Simulation summary

When a Ce-for-Ta substitution (site 2 of 2) in 6R-tantalum(IV) sulfide in R3m (substitution level 1/8) is calculated with BEEF-vdW, the substitution energy is 0.09 eV.